{"compound": "amorphous SiO2 with 4.1 OH per nm²", "system": "reaction O-H* + MoO2Cl2 → O-MoO2Cl* + HCl at a full inhibitor layer of benzotriazole (bound by benzotriazole + OH* → C6H4N3* + H2O; 2.1 per nm²), 1.45 nm² cell, gas at 10 Pa", "method": "transition-state theory on HSE06-D3(BJ)//r2SCAN+rVV10", "remark": "not checked against measurements; one patch of a glass that a learned potential made; the slab has a lower form; with estimated vibrations", "log10 of the net rate per site in s⁻¹, ignoring competing reactions (250 °C)": -1.8, "log10 of the net rate per site in s⁻¹, ignoring competing reactions (400 °C)": -1.5, "log10 of the net rate per site in s⁻¹, ignoring competing reactions (550 °C)": -1.2}